DFT results

When the (001) surface plane of tetragonal Ta4NbC4 in I4/m (8.9 Å film) is calculated with r2SCAN+SOC, the work function Φ is 3.70 eV.
When orthorhombic BaSrNiPtPb6 in Amm2 is calculated with LDA, the electronic density of states near the Fermi level (within about 0.4 eV) is 0.442 states/eV per atom.
We ran SCAN+rVV10 on tetragonal Zr2Ni2Au in P4/mbm and found that its calculated energy gap is 0.00 eV.
We ran HSE06 on tetragonal TaNb2C3 in P4/nmm (remark: doubtful: it includes the strain energy of another functional's geometry) and found that its formation energy from the elements is -0.71 eV atom⁻¹.
When the (110) surface plane of tetragonal MgZr3Co2 in P4/mmm (8.6 Å film) is calculated with HSE06 (remark: doubtful), the work function Φ is 3.61 eV.
We ran r2SCAN on orthorhombic Sn2CdTe3 in Fmmm and found that its volume is 30.9 Å3/atom.
We ran HSE06 on CaLaCuSe2Te in Cmcm and found that its calculated largest energy gap near the Fermi level is 1.611 eV and its calculated ε(lowest unoccupied) − ε(highest occupied) is 1.611 eV.
When tetragonal CsLiCdTe2 in I-4m2 is calculated with PBEsol+D3, the K0 is 24 GPa.